Calculated properties

Crystal	Space group	Case	Method	Remark	Result
Rh(acac)(cod) adsorbed on Rh(111) precovered with 7.6 O per nm²	-	1.57 nm² cell, acac: acetylacetonate, cod: 1,5-cyclooctadiene	rev-vdW-DF2	the layer rearranges into a higher form than its reference, and a lower one may exist; the layer has a lower arrangement that the search missed; the search may have missed a lower arrangement of the layer	net adsorbate charge (Bader partitioning of the electron density) 0.58 e; work function change upon adsorption, ΔΦ -1.72 eV; highest harmonic wavenumber of the adsorbate 3066 cm^-1
amorphous indium zinc oxide with an atomic In:Zn ratio of 1:1	-	O atom (bonded to 2 In and 1 Zn; to 2 In and 2 Zn without the defect; 2.97 Å from the defect) at an O vacancy holding two H (charge 0; as two H on metals; the missing O was bonded to 2 In and 2 Zn; nearest metals Zn at 2.0 Å, In at 2.1 Å, Zn at 2.5 Å, In at 2.7 Å and In at 3.4 Å)	r²SCAN	not checked against measurements; a learned potential made the glass; the structure isn't a minimum in HSE06; with the core hole its sign may differ	initial-state O 1s binding energy relative to the average for oxygen in the defect-free film -0.31 eV; initial-state O 1s core-level shift (CLS) from the same atom's binding energy in the pristine structure -0.20 eV
reaction Ti(N(CH3)2)2Cl2* → Ti(N(CH3)2)2Cl* + Cl* on Al-terminated Al3Ti(110) precovered with 8.6 C per nm²	-	in-plane cell area 1.4 nm²	r²SCAN+rVV10//rev-vdW-DF2	this method puts whole depositions too far uphill; the surface itself rearranges; the layer rearranges into a lower form than its reference; it may split as it lands; the layer rearranges into a higher form than its reference, and a lower one may exist; an adsorbed state may be short-lived; the layer has a lower arrangement that the search missed; may include a further rebuilding of the surface	reaction energy for separately adsorbed reactants and products -1.12 eV
thermal Cu ALD on Cu(111) with Cu(hfac)2 as the precursor and CH3CH(CH3)OH as the co-reactant	-	doses: 10 Pa for 2 s then 100 Pa for 10 s, with 5 s purges, hfac: hexafluoroacetylacetonate	a mean-field microkinetic model on RPBE//rev-vdW-DF2 (worse than guessing on published processes)	this model missed its lab check; the precursor already loosens a ligand as it lands; the model has no sink for the precursor's carbon, so any that stays limits growth; no growth of Cu; that may be false, as this functional puts deposition too far uphill	net areal density of Cu atoms added per cycle at 100 °C 0.00 atoms/nm²; net areal density of Cu atoms added per cycle at 200 °C 0.00 atoms/nm²; net areal density of Cu atoms added per cycle at 300 °C 0.00 atoms/nm²; net areal density of Cu atoms added per cycle at 400 °C 0.00 atoms/nm²
gaseous SeBr2	-	name: selenium dibromide	binary-encounter-Bethe (BEB) theory on G0W0 levels//ωB97X-D3(BJ)	this method missed its lab check	maximum total electron ionization cross section σ_max 13.0 Å²
aqueous oxidation of an edge SiH2-Si linkage in an H-terminated 10-atom Si cluster that represents the (100) surface, by H2O2 in the presence of the F⁻ ion	-	3 more explicit waters, c(etchant) = 1 mol/L, etchant preassembled, oxidation in multiple steps	ωB97M-V/SMD//B3LYP-D4	this method missed its lab check; the change with temperature is unreliable	largest free energy barrier at 80 °C measured from the reactants or any preceding minimum 108.2 kJ mol⁻¹; log₁₀(k_TST/s⁻¹) per bond (80 °C, [preassociated etchant] = 1 M) -3.1
Mg_6 on α-Al2O3(0001) with 15.3 μ-OH per nm² (hydroxylated surface)	-	lowest total energy among the structures sampled, no cluster-surface reaction	rev-vdW-DF2	the same calculation in r2SCAN+rVV10 missed its lab check	average adatom–adatom binding energy per atom of the cluster, isolated-adatom reference (positive = attractive) 0.20 eV; single-atom removal energy, referenced to an isolated adatom on the surface -0.13 eV; excess energy per atom relative to the bulk metal 0.76 eV; per-atom atomisation energy of the adsorbed cluster into gas-phase atoms, leaving the clean slab 0.61 eV; fragmentation energy, N → 4 + 2 atoms, both fragments adsorbed 0.32 eV; fragmentation energy, N → 3 + 3 atoms, both fragments adsorbed 0.18 eV
antipolar orthorhombic (Pbca) HfO2 with Ca on 6.25% of the cation sites and Nb on 12.5% of the cation sites	-	stress-free, one quasi-random Hf26Nb4Ca2O64 cell	LDA	not checked against measurements	smallest pseudocubic lattice constant 4.946 angstrom; intermediate axis length of the pseudocubic unit cell 5.006 angstrom; longest pseudocubic lattice parameter 5.178 angstrom
gaseous Sn(nBu)Cl2	-	name: butyldichlorotin	G0W0@ωB97X-D3(BJ)//ωB97X-D3(BJ)	not checked against measurements	negative of the energy of occupied level 13 relative to vacuum, counted from the highest, degenerate levels grouped 14.2 eV; negative of the energy of occupied level 14 relative to vacuum, counted from the highest, degenerate levels grouped 15.5 eV; negative of the energy of occupied level 15 relative to vacuum, counted from the highest, degenerate levels grouped 16.0 eV; negative of the energy of occupied level 16 relative to vacuum, counted from the highest, degenerate levels grouped 16.2 eV; negative of the energy of occupied level 17 relative to vacuum, counted from the highest, degenerate levels grouped 16.3 eV; negative of the energy of occupied level 18 relative to vacuum, counted from the highest, degenerate levels grouped 19.2 eV
bare Ta(110) slab	-	C atom (in C10H8Mg; bonded to H and 2 C, and to Ta of the surface; one of 2 alike) of reacted MgCp2 (split into C10H8Mg (on Ta) and 2 × H (on Ta)), areal coverage of 0.81 per square nanometer	RPBE ΔSCF on r²SCAN+rVV10 geometries	its lab check passed, but had no case like this; other products may be lower	C 1s BE (vs. E_F, one-point calibration to experiment) 283.91 eV
periclase (magnesium oxide)	-	N(O)–V(Mg) pair, charge -1, spin 1, about C2v symmetry, nucleus: O with 6 Mg at 2.08 to 2.14 Å, 2.93 Å from the atom with the most spin, mean of 2 alike	HSE	-	spin-up minus spin-down p occupation in the atom's PAW sphere 0.040 electrons
tungsten disilicide	I4/mmm	freestanding (110) thin film (t = 2.95 nm), thickness of 13 atomic planes	r²SCAN	not checked against measurements	formation energy per atom relative to the parent bulk crystal at 0 K 0.138 eV/atom; surface excess energy based on nominal area at 0 K 2.43 J/m²